Computed values

indium(III) phosphide (F-43m), ordered alloy with Ga on 1 of 8 In sites, F-43m In7GaP8 cell, zero net charge, [111] tensile loading, transverse and shear stresses relaxed; r²SCAN; Ga-P bond length (most elongated bond of this type) under a tensile strain of 0%: 2.425 Å; Ga-P bond length (most elongated bond of this type) under a tensile strain of 1%: 2.441 Å; Ga-P bond length (most elongated bond of this type) under a tensile strain of 2.5%: 2.466 Å; Ga-P bond length (most elongated bond of this type) under a tensile strain of 5%: 2.519 Å; Ga-P bond length (most elongated bond of this type) under a tensile strain of 7.5%: 2.586 Å; Ga-P bond length (most elongated bond of this type) under a tensile strain of 10%: 2.670 Å